Simulation summary

According to SevenNet-l3i5 (machine-learned potential), Bi substituting for Te (next to 3 Hg and 1 Zn) in Cd2HgZnTe4 (P3m1) (1 in 16) has a substitutional energy of 0.83 eV. At the PET-OMat-S (machine-learned potential) level, Na substituting for Mg in MgAl2O4 (I41/amd) (1 in 4) shows a substitutional energy of 4.73 eV. According to WC, the point defect Ta(Ti) in cubic strontium titanate (1/8 substitution) (remark: doubtful: it includes the strain energy of another functional's geometry) has a substitutional energy of 0.61 eV. According to PBE+D3(BJ), the point defect Cl(S) in 2H-tin disulfide (P3̄m1) (+1.6% (0001) epitaxial strain, dopant fraction 1/18) has a substitutional energy of -0.28 eV. At the SevenNet-l3i5+D3(BJ) (machine-learned potential) level, the point defect Hg(Ga) (site 6 of 8) in Ga₄Se₃S (P3m1) (1/24 substitution) shows a substitutional energy of 1.23 eV. According to PET-OMat-S (machine-learned potential), Si substituting for As (site 3 of 5) in Ga3Al3As5Sb (P3m1) (1 in 15) has a substitutional energy of 1.11 eV. According to DFT-r2SCAN, the point defect Hg(In) in InGa₃As₄ (Amm2) (1/4 substitution) has a substitutional energy of 1.52 eV. At the DFT (LDA) level, the point defect Mo(W) in TaWSe₄ (P6̄m2) (1/4 substitution) (remark: doubtful: it includes the strain energy of another functional's geometry) shows a substitutional energy of -0.49 eV.